Calculated properties

Compound, Symmetry, Case, Theory, Result
GeSbAsSe5, "Pnn2, #34", -, r²SCAN+rVV10, energy of formation -0.23 eV per atom
RuCrSbO7, "Pc, #7", -, r²SCAN+U+rVV10, largest atomic moment 2.28 μB; magnetisation 0.28 T; size of the spin polarisation at Fermi level 68 %; lead of parallel spins over the best other order -24 meV per magnetic atom
InCoPd2, "I4/mmm, #139", (100) face, DFT (PBEsol), work function 4.70 eV
In2MgS4, "Imma, #74", -, DFT (r2SCAN), energy of formation -1.04 eV per atom